First-principles data

Compound	Space group	Functional	Shear modulus [GPa]	Young's modulus [GPa]	Poisson ratio	Density [g/cm³]	Hydrostatic bulk modulus [GPa]	Universal anisotropy index
LaRhZnSi2	I-4m2	r2SCAN meta-GGA	62.2	160	0.28	6.77	122	0.22
trigonal Au₄In₂Sr₃Zn₂	P3̄m1, no. 164	r2SCAN meta-GGA	14.7	40.2	0.37	8.22	47.0	0.28